Simulation summary

Bi2OS2 [P4/nmm], sheet, 1 layer
functional: PET-MAD-S 1.6+D3(BJ) (machine-learned potential)
cleavage energy: 0.59 J/m2